First-principles data

When PbB2Se4 (space group I422) is calculated with PET-OMAD-S (machine-learned potential), the ΔHf is -0.2 eV atom⁻¹. We ran MACE-MPA-0 (machine-learned potential) on CaAg2 (space group Imma) (+1.5% biaxial strain in the (010) plane) and found that its lowest zone-center optical phonon frequency (negative if imaginary) is 50.96 cm⁻¹. When Sc2RuIr (space group P4/mmm) is calculated with LDA, the ΔHf is -0.8 eV atom⁻¹. We ran r²SCAN+D4 on NaLi2AgI4 (space group I-42m) (-3% uniaxial strain along [110]) and found that its average volume per atom is 35 Å³ per atom. We ran PBEsol on SrFI (space group P4/nmm) (remark: without LO-TO splitting) and found that its highest-frequency Γ mode without LO–TO splitting is 289 cm⁻¹. When TiTaCSi (space group Pmm2) is calculated with PBEsol, the lowest zone-center optical phonon frequency (negative if imaginary) is 78.48 cm⁻¹. When Nb2S5 (space group P21/m) is calculated with r²SCAN+D3(BJ), the average volume per atom is 23 Å³ per atom. We ran mBJ on Al5As4Sb (space group I-4m2) (remark: doubtful) and found that its directional harmonic mean hole mass ⟨1/mh*⟩⁻¹ is 0.332 mₑ.